First-principles data

1. non-crystalline Si3N4 with 4.3 surface NH2 and 4.3 surface NH per square nanometer, reaction N-H* + Zr(NMe2)4 → N-Zr(NMe2)3* + HNMe2 (Zr(NMe2)4 = tetrakis(dimethylamido)zirconium), 1.16 nm² slab cell, gas phase at 10 Pa: transition-state theory on r²SCAN+rVV10 (remark: this method missed its lab check on sticking probabilities; crowded by its periodic images; includes a surface proton's move; its edge-sharing tetrahedra may be unusually reactive; one patch of a glass that a learned potential made; the slab has a lower form) base-10 logarithm of the reverse rate coefficient in s⁻¹ at 250 °C 13.0
2. CH3C(C)CH adsorbed on Rh(111): r²SCAN+rVV10//rev-vdW-DF2 (remark: the same calculation in rev-vdW-DF2 missed its lab check; the slab's lower magnetic state isn't used) ΔE_f [CH4(g)/H2(g) reference] 3.71 eV
3. elemental silicon (Si), Ni(i)-C(Si) pair, charge 0, Cs symmetry, local vibrational mode: the highest of 3 found about its light atoms: r²SCAN (remark: further local modes may be missing) harmonic isotopic shift Δν relative to ¹²C on ¹³C labeling of the defect's C atom -19.5 1/cm
4. beryllium–chlorine neutral-atom pair in isolation, vs. E_cm, classical scattering on the repulsive part of V(r), lowest state found: scalar-relativistic ωB97M-V (remark: not checked against measurements) momentum transfer cross-section σ_mt at a collision energy of 100 eV 1.81 Å², momentum transfer cross-section σ_mt at a collision energy of 300 eV 0.839 Å², momentum transfer cross-section σ_mt at a collision energy of 1000 eV 0.326 Å², momentum transfer cross-section σ_mt at a collision energy of 3000 eV 0.111 Å²
5. the reaction CNH* → NH* + C* on Si-terminated TaSi2(10-12): harmonic transition-state theory on r²SCAN+rVV10//rev-vdW-DF2 (remark: the same calculation in rev-vdW-DF2 missed its lab check on barriers; the barrier may be far too high, as the path may not begin at the reactant's lowest pose) log10(k_1/s⁻¹), forward step, T = 200 °C 0.9, log10(k_1/s⁻¹), forward step, T = 300 °C 3.1, log10(k_1/s⁻¹), forward step, T = 400 °C 4.7
6. zinc monoxide (ZnO) (P63mc), 90° 1/3⟨1-100⟩ partial dislocation on the basal plane, Burgers vector 1/3⟨1-100⟩, line along ⟨11-20⟩, glide plane (0001), core structure: glide set, unreconstructed, dipole array with cores 15 Å apart: r²SCAN (remark: not checked against measurements) lowest Voronoi volume change per atom with respect to the bulk, O core -4.8 %, maximum change in atomic Voronoi volume relative to bulk at the O core 7.9 %
7. gaseous H2NCH2CH2NH2, name: ethylenediamine: ωB97X-D3(BJ) lowest net Hirshfeld charge on any NH2 fragment -0.04 e, Hirshfeld charge of the most positive NH2 group -0.01 e, lowest net Hirshfeld charge on any CH2 fragment 0.02 e, Hirshfeld charge of the most positive CH2 group 0.04 e
8. C absorbed interstitially just under the (111) surface of Pd, 1.7 C nm⁻², minimum-energy site for 2.15 Å ≤ depth ≤ 4.3 Å: BEEF-vdW on rescaled rev-vdW-DF2 geometries (remark: the same calculation in rev-vdW-DF2 missed its lab check on pure metals) absorption energy (C referenced to gas-phase CH4 − 2 H2, negative = exothermic) 1.56 eV, energy relative to the adsorbed state C* -0.44 eV
9. Si vacancy close to the SiO2/4H-SiC interface, SiO2 covering both polar faces of the 4H-SiC, site bound to 4 C in 4H-SiC, 3.8 Å from interface 2, where its (000-1) carbon face meets SiO2: TASK (remark: one site in one model; shallow levels aren't counted; the defect moves or rebonds away from this site) thermodynamically stable charge state with E_F at the 4H-SiC valence band maximum 2 e, stable defect charge in the n-type limit (E_F = E_CBM) of 4H-SiC -3 e
10. gaseous OsO2Cl, name: chlorodioxoosmium: ωB97M-V//ωB97X-D3(BJ) E(cation, optimized) − E(cation, neutral geometry) -0.27 eV, energy change of the anion on relaxation from the neutral geometry -0.20 eV
11. Al(CH3CH(CH2)CH3)2I adsorbed on Al-terminated θ-CuAl2(001): r²SCAN+rVV10//rev-vdW-DF2 (remark: the same calculation in rev-vdW-DF2 missed its lab check) adsorption energy (negative values indicate binding) -1.72 eV, reaction energy to form it from solid aluminum and gaseous CH4, HI and H2 2.98 eV
12. low-k organosilicate glass (SiCOH) with a 2:3 CH3:Si ratio (Si27C18O45H54 supercell), reaction Si-CH3 + H2S → Si-SH + CH4 of one molecule with one Si-CH3 bond, at one 1.84 Å bond picked for a low product, with the attacked Si bonded to 3 O and 1 C, and the leaving C to 3 H and 1 Si at angles of 110°, 111° and 111° to the bond, with the molecule beside it, before it reacts: r²SCAN+rVV10 (remark: the glass is a bond-switching model) Bader effective charge of the Si being attacked 3.16 e, leaving C Bader charge -0.77 e, QTAIM charge of the molecule's S atom 0.04 e, Bader charge q(H) of the transferred atom -0.04 e
13. non-crystalline In–Ga–Zn oxide with [In]:[Ga]:[Zn] = 1:1:4, O atom (bonded to 1 Ga and 3 Zn at 1.87 to 2.06 Å), pristine, quenched model 4: r²SCAN (remark: such values missed their lab check; a learned potential made the glass) ¹⁷O NMR quadrupolar coupling parameter C_Q -3.36 MHz, EFG asymmetry parameter η 0.42
14. wurtzite AlN (P63mc), Ir on Al's site, in its lowest form at each charge: DD-r²SCAN (remark: not checked against measurements) lowest principal elastic dipole moment at charge 0 (positive sign: defect expands the lattice) 0.7 eV, P_2 (q = 0), elastic dipole tensor eigenvalue with P_1 ≤ P_2 ≤ P_3 (positive for expansion) 11.8 eV, largest principal value of the elastic dipole tensor in charge state 0 (positive for lattice expansion) 11.8 eV
15. hexagonal lanthanum sesquioxide, Sr(La), μ_i = μ_i(pure element) for every species: HSE06 (remark: a hybrid suits this metal reservoir poorly; not checked against measurements) formation energy ΔE_f with the Fermi level at the center of the bandgap 2.25 eV, lowest-formation-energy charge state at midgap -1 e, defect formation energy at the valence band maximum (q = +1) 2.85 eV, defect formation energy at the valence band maximum (q = -1) 4.88 eV
16. gas-phase reaction HN(CH3)2 + Si(CH3)(OSiH3)3 → CH4 + Si(OSiH3)3(N(CH3)2), second reactant: a molecular model of a methyl; surface modeled: a low-k organosilicate: ωB97X-D3(BJ) entropy of reaction at 298 K and 1 bar -17.0 J/(mol K), ΔZPE of reaction -5.1 kJ mol⁻¹
17. monoclinic hafnium(IV) oxide (P21/c), N(i)-H(i) pair, charge +2, C1 symmetry, local vibrational mode: the 4th highest of 4: r²SCAN (remark: its lab check passed, but had no case like this; the structure may be metastable in r2SCAN) wave number within the harmonic approximation 924 1/cm, harmonic wavenumber after ¹⁴N → ¹⁵N isotopic substitution at the defect N atom 907 1/cm
18. pristine Mo(110), reaction MoOF4 → MoOF3* + F* at a full inhibitor layer of aniline (bound by aniline → C6H6N* + ½ H2; 2.6 per nm²), 1.54 nm² slab cell, gas phase at 10 Pa: transition-state theory on optB88-vdW//r²SCAN+rVV10 (remark: not checked against measurements; each molecule is taken to wait as the bound ion; the inhibitors move aside, over an unknown barrier; the top may be a constrained point on the way into the layer; with estimated vibrations) base-10 logarithm of the reverse rate coefficient in s⁻¹ at 400 °C 5.1
19. bare Ru(0001) surface, N atom (in C5H16NSi2; bonded to H and 2 Si, and to Ru of the surface) of reacted SiMe3(NHSiMe3) (split into C5H16NSi2 (on Ru) and CH3 (on Ru)), surface coverage 0.99 nm⁻²: r²SCAN+rVV10 (remark: other products may be lower) internuclear distance of the nitrogen-hydrogen bond 1.02 angstrom, minimum N–Si bond length 1.78 angstrom, maximum N–Si bond length 1.81 angstrom, d(N–Ru_surf) 2.24 angstrom, height z (z = 0 at the top heavy atom of the adsorbate-free surface) 2.3 angstrom
20. SiCl4* → SiCl3* + Cl* on Si-terminated C54-TiSi2(111) (8.8 preadsorbed Si/nm²), A = 1.36 nm²: rev-vdW-DF2 (remark: not checked against measurements) reaction energy relative to isolated adsorbed species, without coadsorbate interactions -0.62 eV
21. tungsten silicide (WSi2) (I4/mmm), unsupported 1.78-nm-thick nanosheet with (101) faces, made, 18-atomic-layer slab, both surfaces Si-terminated, unrelaxed spacing of 0.99 Å to the subsurface W layer, T = 300 K, transport along [1-1-1]: r²SCAN (remark: not checked against measurements) conductance per unit width in the ballistic limit (Fermi energy shifted by -0.2 eV) 8.60 G₀/nm, conductance per unit width in the ballistic limit (Fermi energy shifted by -0.1 eV) 8.19 G₀/nm, conductance per unit width in the ballistic limit (Fermi energy shifted by +0.1 eV) 6.65 G₀/nm, conductance per unit width in the ballistic limit (Fermi energy shifted by +0.2 eV) 5.40 G₀/nm
22. vacancy-compensated Ca-doped HfO2 in the antipolar Pbca structure, 9.38% Ca on cation sites, 4.69% V_O on O sites, σ = 0, single SQS configuration, Hf29Ca3O61: LDA (remark: not checked against measurements) computed energy gap (counting any defect levels) 4.05 eV
23. gas-phase dissociative ionization e⁻ + MgEt(OH) → Mg(OH)⁺ + C2H5 + 2 e⁻: CCSD(T)//ωB97X-D3(BJ) (remark: not checked against measurements) 0 K thermochemical threshold energy 9.83 eV
24. gas-phase reaction WF5 → WF4 + F: a collision-limit estimate on ωB97M-V//PBE0-D3(BJ) (remark: not checked against measurements) log10 of an upper bound on the high-pressure rate constant in s⁻¹ at 200 °C -32.9, log10 of an upper bound on the high-pressure rate constant in s⁻¹ at 300 °C -24.3, log10 of an upper bound on the high-pressure rate constant in s⁻¹ at 400 °C -18.3